Computed values

| crystal | space group | case | functional | electronic DOS in a window of about ±0.2 eV centered on the Fermi energy [states/eV per atom] |
|---|---|---|---|---|
| W2Nb5(100) | No. 139 | thickness t = 8.0 Å | DFT (PBEsol) | 1.012 |